crystal, system, method, remark, result
NO* on Rh(111) at an acac precoverage of 1.9 nm⁻², "1.57 nm² cell, acac: acetylacetonate", r2SCAN+rVV10//rev-vdW-DF2, the same calculation in rev-vdW-DF2 missed its lab check on clean surfaces; the slab's lower magnetic state isn't used, "surface binding energy of the adsorbate, Eb (negative if bound) -2.83 eV"
N2H4 adsorbed on Ru(0001) with a precoverage of 5.9 C2H5 nm⁻², slab area 1.02 × 10⁻¹⁴ cm² per cell, r2SCAN+rVV10//rev-vdW-DF2, the same calculation in rev-vdW-DF2 missed its lab check on clean surfaces, "surface binding energy of the adsorbate, Eb (negative if bound) -0.69 eV; ΔΔE_ads vs. clean surface (positive = weaker binding) 1.22 eV"
CuI on the Al/Cu-terminated (101) facet of the θ phase of CuAl2, -, rev-vdW-DF2, this method missed its lab check, "surface binding energy of the adsorbate, Eb (negative if bound) -3.29 eV; formation energy relative to Cu(s), HI(g) and H2(g) -1.63 eV"